DFT results

monoclinic-phase HfO2(001) capacitor with Ti3AlC(001) electrodes, La on Ti's site (0.5 Å outside the electrode's outer plane; nearest its centre are La at 0.0 Å, O at 2.4 Å and C at 2.6 Å) in a stack / PBEsol on r2SCAN geometries (remark: atoms' shifts narrowly missed their lab check; one small model of the interface; atoms move off their sites; the stack's own moments are left out) / initial-state Hf 4f binding-energy shift caused by the defect (one atom 3.7 Å from the defect's centre) -0.44 eV / initial-state O 1s binding-energy shift caused by the defect (one atom 3.8 Å from the defect's centre) 0.08 eV / initial-state Ti 2p binding-energy shift caused by the defect (one atom 3.9 Å from the defect's centre) 0.00 eV
PH3/IrO2(110) adsorption system with a bare substrate, coverage 0.83 per nm², reacted: split into PH2 (on Ir and O) and H (on Ir), 1 P-H bond opened / RPBE (remark: the same calculation in r2SCAN+rVV10 missed its lab check; the thin slab distorts; other products may be lower) / reactive adsorption energy from the gas (negative if exothermic) -1.57 eV
H-terminated Ge(110) (one H per surface Ge atom), etch step (*Ge)(*GeH)2GeBr + HF(g) → (*Ge)(*GeH)GeBrF + *GeH2 (HF breaking the Ge-Ge chain bond), 1.36 nm² cell / transition-state theory on RPBE//r2SCAN+rVV10 (remark: r2SCAN+rVV10 missed its lab check on barriers) / log10 of the rate of crossing the barrier in s⁻¹ (from the gas at 1 Torr, per free site, 25 °C) -36.5 / log10 of the rate of crossing the barrier in s⁻¹ (from the gas at 1 Torr, per free site, 250 °C) -19.5 / log10 of the rate of crossing the barrier in s⁻¹ (from the gas at 1 Torr, per free site, 600 °C) -10.3
bare rutile GeO2(110), ordered monolayer of the sulfonic acid C12H26O3S (R-SO3H → RSO3* + H*, R = dodecyl, H* on a surface anion), 2.8 molecules per nm², 1 per cell / optB88-vdW on rev-vdW-DF2 geometries (remark: not checked against measurements; sensitive to the slab's thickness) / reaction energy per molecule (from the uncoated surface and the gas, negative if favourable) -3.69 eV
MFM capacitor at 0 V (ferroelectric: tetragonal P4mm PbTiO3 (001), both electrodes: Cu (001)), 17 cation planes thick, ending in TiO2, fcc Cu strained to fit the film, abrupt single-domain model / LDA on r2SCAN+rVV10 geometries (remark: the same calculation in r2SCAN+rVV10 missed its lab check; the electrode is strained by up to 8.7%; carriers spilled into the film in r2SCAN+rVV10, so barriers and fields reflect a pinned band edge, not the interface; includes any change in the interface's bonding) / change in the electron barrier on polarization switching (pointing away from the electrode minus toward it) 0.87 eV
bilayer of SnSSe (Se-Sn-S from the bottom) on SnSSe (S-Sn-Se from the bottom) in AbC AcB stacking, sites lettered from the bottom, anions in capitals / r2SCAN+rVV10 (remark: not checked against measurements) / valence band maximum relative to the vacuum above (at 0.08 of the way from Γ to M) -6.624 eV / share of the valence band maximum on layer 1 from the bottom 52 % / share of the valence band maximum on layer 2 from the bottom 48 % / conduction band minimum relative to the vacuum above (at M) -5.470 eV / share of the conduction band minimum on layer 1 from the bottom 41 % / share of the conduction band minimum on layer 2 from the bottom 59 %
OH-terminated α-cristobalite SiO2(101) with 4.9 single Si-OH groups per nm², band of the O-H stretch of hydrogen-bonded OH bonded to Si (one mode per cell) at the reacting site after the step B-O-H* + HfCl4 → B-O-HfCl3* + HCl (earlier: BCl3 binds at O-H and loses Cl as HCl, then H2O replaces the grafted group's Cl with OH, releasing HCl (twice)), 1.6 nm² cell / r2SCAN+rVV10 (remark: not checked against measurements; the product may have lower forms) / infrared intensity (per cell, field normal to the surface) 210 km/mol
fluorinated m-HfO2(-111) at a coverage of 18.3 F atoms nm⁻², C atom (bonded to 3 H and C; C-C 1.54 Å; one of 2 alike) of intact adsorbed AlEt3, coverage 0.76 per nm² / HSE06 ΔSCF on r2SCAN+rVV10 geometries (remark: not checked against measurements; the surface is metastable, as it has a lower form; partly dissociated, with a bond stretched by over 18%; a bond of the surface opens) / core-level C 1s binding-energy shift (relative to C bonded to 3 H and C in gaseous AlEt3) 0.00 eV